Computed values

According to r²SCAN, low-density a-InGaZnO₄ (5.53 g/cm³) with interstitial H (mean over O sites bonded to 2 In + 2 Ga) (remark: a learned potential made the glass; not checked against measurements) has an energy offset from the mean O site, q = +1 of 0.18 eV. According to rev-vdW-DF2//r²SCAN+rVV10, the reaction C2H3O2* + H* → AcOH at a full inhibitor layer of acetic acid (bound by AcOH + OH* → C2H3O2* + H2O; 3.4 per nm²) on a-SiO₂ (4.1 OH/nm²) (1.45 nm² cell) (remark: r2SCAN+rVV10 missed its lab check on layers' densities and losses; one patch of a glass that a learned potential made; the slab has a lower form) has an Ea of 1.37 eV, a reaction energy before product desorption of 0.70 eV, an energy of reaction to the separated products of 1.41 eV and an E_des of the gaseous product of 0.72 eV. At the BEEF-vdW on rev-vdW-DF2 geometries level, an ordered monolayer of the alkyne C20H38 (R-C≡CH → RCC* + ½ H2, R = octadecyl) on adsorbate-free W(110) surface (4.72 molecules per nm², 1 per cell) (remark: not checked against measurements) shows a per-molecule reaction energy ΔEr (from the uncoated surface and gaseous reactant, ΔEr < 0 favorable) of -4.48 eV and a bare-surface work function Φ0 of 5.07 eV. At the ωB97M-V//ωB97X-D3(BJ) level, gaseous SnHMe2 (name: hydridodimethyltin) shows a cation relaxation energy (E_relaxed − E_neutral geometry) of -0.88 eV and a change in anion energy upon geometry optimization from the neutral structure of -0.59 eV. According to RPBE//rev-vdW-DF2, the reaction NH3* → NH2* + H* on Ru(0001) precovered with 2.9 tmm per nm² (1.02 nm² cell, tmm: trimethylenemethane) (remark: the reactant is unbound in this method, so this means little) has a transition-state energy relative to the adsorbed reactant of 1.13 eV. At the scalar-relativistic MP2 level, an isolated pair of neutral Cl and Nb atoms (lowest electronic state found, relative to the separate atoms) (remark: not checked against measurements; less sure, as one determinant describes the pair poorly) shows an interaction potential at an internuclear distance of 1.6 Å of 4.970 eV and an interaction potential at an internuclear distance of 1.8 Å of -1.101 eV. At the HSE06-D3(BJ)//r²SCAN+rVV10 level, the etch step *OH + *OH → *O + H2O(g) (H2O forming from OH and a neighbouring OH; once the site has reacted with 2 HBr) on pristine amorphous HfO₂ surface (1.19 nm² cell) (remark: not checked against measurements; one patch of a glass that a learned potential made) shows a desorption energy of the volatile product of 1.12 eV. According to PBEsol + Landauer transport, the (0001)-oriented VSi₂–O–VSi₂ sandwich with C40-structure leads and 2.8 interlayer atoms per nm² (listed from the bottom up, close-packed rows parallel) (remark: the same calculation in r2SCAN missed its lab check on sharp joins of pure metals; an idealized interface; its magnetic state is unsure) has a specific resistance for spin-up electrons of 3.52 fΩ m² and a specific resistance, ↓ spin channel only of 3.53 fΩ m². At the binary-encounter-Bethe (BEB) theory on Hartree-Fock orbitals with an ωB97M-V threshold level, gaseous WCl2 (name: tungsten dichloride) (remark: not checked against measurements; Hartree-Fock's electronic state may differ from DFT's; a ground state's spin is unsure) shows a maximum total electron-impact ionization cross section of 11.3 Å² and an electron kinetic energy at the ionisation cross-section peak (E_peak) of 68 eV. At the r²SCAN + T-matrix and Boltzmann transport level, Se on N's site in wurtzite GaN (P63mc) (charge +1, no free-carrier scattering, averaged over directions) (remark: this method missed its lab check on dopants that give free carriers; the defect's scattering is probably a little low) shows a lattice thermal conductivity at 300 K for a defect concentration of 1 × 10¹⁷ cm⁻³ of 240 W/m·K, a lattice thermal conductivity κL (300 K, 1e18 defects/cm³) of 236 W/m·K, a lattice thermal conductivity at 300 K for a defect concentration of 1 × 10¹⁹ cm⁻³ of 207 W/m·K, a κL at 300 K with 1 × 10²⁰ defects/cm³ of 123 W/m·K and a κL at 300 K with 1 × 10²¹ defects/cm³ of 47.0 W/m·K. According to r²SCAN, a free-standing 0.65 nm diameter [100] nanowire of Al3Ti (I4/mmm) (D022 structure, 8 atoms per repeat, as Al6Ti2) (remark: not checked against measurements; magnetic here, unlike the bulk, perhaps spuriously) has an energy per atom relative to the bulk crystal at 0 K of 1.239 eV per atom and an effective surface energy γ_eff at 0 K (excess energy per nominal area) of 2.05 J m-2. At the optB88-vdW//r²SCAN+rVV10 level, pyridine adsorbed on hydroxylated m-ZrO₂(-111) with 4.5 bridging OH/nm² (1.33 nm² cell) (remark: not checked against measurements; includes a rearrangement of the surface) shows a molecular adsorption energy (negative if bound) of -1.25 eV. According to HSE06, monoclinic P21/c HfO₂ co-doped with In (6.25%) and Nb (6.25%) on the cation sublattice (stress-free, one quasi-random Hf28In2Nb2O64 cell) (remark: not checked against measurements) has a shortest edge length of the pseudo-cubic unit cell of 5.122 Å, a bpc (apc ≤ bpc ≤ cpc) of 5.167 Å and a longest cell edge in the pseudocubic setting of 5.304 Å. According to transition-state theory on rev-vdW-DF2//r²SCAN+rVV10, the reaction Bi (adatom) + Ge (top layer) → Bi (top layer) + Ge (adatom) (an adatom's exchange into the top layer) on clean Si(001)-2x1, Ge top layer (2.36 nm² cell) (remark: not checked against measurements) has a lg(k/s⁻¹) at 400 °C of 7.4, a lg(k/s⁻¹) at 600 °C of 8.6, a lg(k/s⁻¹) at 800 °C of 9.4 and a lg(k/s⁻¹) at 1000 °C of 9.9. According to PBEsol, TiO₂ in the rutile structure ((110) film clamped to the lattice of WO2, space group Imma, the ideal rutile cell's axes a ≤ b, single domain at 0 K and fixed strain) (remark: the same calculation in r2SCAN+rVV10 missed its lab check; undoped rutile TiO2 comes out much too soft) has a lowest eigenvalue of ε(0) of 31.1, a middle principal value of the diagonalised static permittivity tensor of 75.7 and a largest principal zero-frequency dielectric constant of 90.9. At the RPBE on r²SCAN geometries level, substitutional rhodium on an tantalum site in a-Ta₂N (mean over sites) (remark: not checked against measurements; a learned potential made the glass; some hops differ from the host atom's; only 1 site gave a value; sites were chosen for an easy hop of the host's atom) shows an Eb(solute–V_Ta), neighbouring pair, positive for attraction of 0.04 eV and a ΔEa vs Ta self-diffusion, vacancy hop (barrier difference − binding) of -0.15 eV. At the transition-state theory on r²SCAN+rVV10 level, the reaction Ru(EtCp)(dmpd) → C14H19Ru* + H* (by C-H scission, with the H going to the surface's N; Ru(EtCp)(dmpd) = (2,4-dimethylpentadienyl)(ethylcyclopentadienyl)ruthenium) on clean TiN(100) (1.16 nm² cell, gas at 10 Pa) (remark: this method missed its lab check on sticking probabilities; the product can fall back, so it assumes a further step that takes 1 s; with estimated vibrations) shows a log10 of the net rate per site in s⁻¹ at 150 °C, ignoring competing reactions of -9.0, a log10 of the net rate per site in s⁻¹ at 250 °C, ignoring competing reactions of -9.9, a log10 of the net rate per site in s⁻¹ at 350 °C, ignoring competing reactions of -10.5 and a log10 of the net rate per site in s⁻¹ at 450 °C, ignoring competing reactions of -10.9. At the harmonic transition-state theory on optB88-vdW//rev-vdW-DF2 level, SiCl₂N(CH₃)₂* decomposition to N(CH₃)₂* + SiCl₂* on an Ni-terminated δ-Ni₂Si(100) slab with axes labelled so that b < a < c (remark: the same calculation in rev-vdW-DF2 missed its lab check on barriers) shows a log10 of the forward rate constant in s⁻¹ at 200 °C of 0.6, a log10 of the forward rate constant in s⁻¹ at 300 °C of 2.8, a log10 of the forward rate constant in s⁻¹ at 400 °C of 4.4 and a base-10 logarithm of the per-site reverse rate constant in s⁻¹ at 300 °C and unit coverages of 6.4. According to B2GP-PLYP-D3(BJ)//ωB97X-D3(BJ), gaseous Ni(EtCp)(OH) (name: (ethylcyclopentadienyl)(hydroxo)nickel) (remark: the singlet is spin-contaminated, so the true gap is probably about twice this) has an Eel(S = 0) − Eel(S = 1) of 0.52 eV. At the r²SCAN+rVV10 level, wurtzite Al0.75Sc0.25N with Ga on 8.33% of the cation sites ((0001) film at -3% biaxial strain, one quasi-random Al32Sc12Ga4N48 cell, single domain) (remark: not checked against measurements) shows a C11 of 362 GPa, a C12 of 176 GPa, a C13 of 136 GPa, a C33 of 335 GPa and a C44 of 82 GPa. At the HSE06 on r²SCAN geometries level, an In atom (bonded to 5 O; 3.91 Å from the defect) at interstitial H (charge -1; as a hydroxyl; nearest metals In at 2.6 Å, In at 2.6 Å, In at 2.8 Å, In at 2.9 Å and In at 3.0 Å) in amorphous In2O3 (remark: such values missed their lab check, which had only other elements; a learned potential made the glass; it may ionize in a larger cell; metals trap two of the electrons, and in HSE06 such forms are almost never as stable as charge +1; includes a lasting rearrangement of the glass) shows a quadrupole coupling constant C_Q of ¹¹⁵In of -227 MHz. At the ωB97M-V//ωB97X-D3(BJ) level, gas-phase cleavage of the parent ion GeO₂⁺ into the fragment ion GeO⁺ and atomic O (remark: not checked against measurements; unsure, as CCSD(T) disagrees) shows a dissociation energy D_0 of 1.61 eV. According to optB88-vdW//rev-vdW-DF2, CH3I adsorbed on Al/Ni-terminated NiAl(110) (remark: the same calculation in rev-vdW-DF2 missed its lab check on binding energies) has an adsorption free energy in the harmonic approximation at 200 °C and 10 Pa of 0.59 eV, an adsorption free energy in the harmonic approximation at 300 °C and 10 Pa of 0.80 eV and an adsorption free energy in the harmonic approximation at 400 °C and 10 Pa of 1.01 eV. According to rev-vdW-DF2, the bond scission of adsorbed CF₂O that gives CF₂* and O* on cobalt (0001) has a transition-state O–C bond length for the bond being broken of 1.97 Å, an imaginary frequency of the transition state (magnitude, rigid slab) of 241 cm-1, a net adsorbate charge at the transition state from Bader analysis of -0.94 e and a ΔZPE‡ (forward) of -0.04 eV. At the optB88-vdW//rev-vdW-DF2 level, aluminum with 3 CH₃CH(CH₂)CH₃ ligands on the Al/Sc-terminated Al₃Sc(111) surface (remark: the same calculation in rev-vdW-DF2 missed its lab check) shows an adsorption energy, with more negative values meaning stronger binding of -1.68 eV and a formation energy with Al(s), CH₄(g) and H₂(g) as reference states of 5.89 eV. According to HSE06, interstitial Ru in diamond cubic Si (Fd-3m) (in its lowest form at each charge) has a ΔE^f (q = 0, hydrostatic, ΔV/V0 = -1.5%) of 26 meV, a ΔE^f (q = 0, hydrostatic, ΔV/V0 = +1.5%) of -24 meV, an E_f(ε) − E_f(0) for charge state q = 0, biaxial strain ε = -2% in the (001) plane, most favorable orientation of 37 meV, an E_f(ε) − E_f(0) for charge state q = 0, biaxial strain ε = +2% in the (001) plane, most favorable orientation of -45 meV, a change in defect formation energy at -1% strain under uniaxial stress along [110] for charge state 0, most favorable orientation of 9 meV and a change in defect formation energy at +1% strain under uniaxial stress along [110] for charge state 0, most favorable orientation of -11 meV. At the transition-state theory on optB88-vdW//r²SCAN+rVV10 level, the reaction Mo(cht)(CO)3 → Mo(cht)(CO)2* + CO (Mo(cht)(CO)3 = tricarbonyl(cycloheptatriene)molybdenum) at a full inhibitor layer of ethanol (bound by EtOH + OH* → C2H5O* + H2O; 5.4 per nm²) on a-Al₂O₃ (7.2 OH/nm²) (1.11 nm² cell, gas at 10 Pa) (remark: not checked against measurements; from a constrained structure, not a true saddle; one patch of a glass that a learned potential made; the slab has a lower form; with estimated vibrations) shows a base-10 logarithm of the unimolecular rate constant from the adsorbed state in s⁻¹ at 250 °C of -40.2. At the r²SCAN+rVV10 level, polar o-HfO₂ with 6.25% of the cations replaced by Al and 1.56% of the O sites left vacant as compensation (stress-free, one quasi-random Hf30Al2O63 cell) shows a cell volume per cation of 32.84 Å3 and a ⟨δ_polar⟩ of the anions from fluorite sites of 0.242 Å. According to rev-vdW-DF2, Pt in place of one Si atom 4.4 Å below the Si-terminated tetragonal WSi2(112) surface has a perpendicular height of platinum measured from the outermost atoms of the clean surface of -4.29 Å, an off-centre displacement of the platinum atom of 0.16 Å, a shortest d(Pt–Si) of 2.52 Å, a shortest d(Pt–W) of 2.65 Å, a Bader effective charge of Pt of -1.12 e and a maximum displacement of the host atoms of 0.35 Å. According to transition-state theory on optB88-vdW//r²SCAN+rVV10, the reaction [CH3S]* + Ru(tmm)(CO)3 → [CH3S]Ru(tmm)(CO)2* + CO (Ru(tmm)(CO)3 = tricarbonyl(trimethylenemethane)ruthenium) at a full inhibitor layer of methanethiol (bound by MeSH → CH3S* + ½ H2; 6.1 per nm²), less one molecule per cell, on Cu(111) (clean surface) (1.48 nm² cell, gas at 10 Pa) (remark: not checked against measurements; an unconfirmed saddle; the separated products may be too high; with estimated vibrations) has a log10 of the net rate per site in s⁻¹ at 150 °C, ignoring competing reactions of -11.3, a log10 of the net rate per site in s⁻¹ at 250 °C, ignoring competing reactions of -9.3 and a log10 of the net rate per site in s⁻¹ at 350 °C, ignoring competing reactions of -7.9. According to r²SCAN+SOC + Boltzmann transport with a constant mean free path, Ir3 Li1 (Imm2, #44) (r2SCAN structure, axes a < c < b) (remark: not checked against measurements) has a [ρ(B) − ρ(0)]/ρ(0) (orbital, B ⊥ J, mean of three axes, Bλ = 100 T nm) of 0.92 %, a [ρ(B) − ρ(0)]/ρ(0) (orbital, B ⊥ J, mean of three axes, Bλ = 1000 T nm) of 28 %, an orbital magnetoresistance with field parallel to current (average of three axes, B times mean free path = 100 T nm) of 0.33 % and an orbital magnetoresistance with field parallel to current (average of three axes, B times mean free path = 1000 T nm) of 9.2 %. At the scalar-relativistic CCSD(T) level, an isolated pair of neutral Be and Co atoms (lowest electronic state found, head-on collision, by centre-of-mass energy) (remark: not checked against measurements; less sure, as one determinant describes the pair poorly) shows an apsis of the collision at 1 eV of 1.461 Å and an apsis of the collision at 3 eV of 1.342 Å.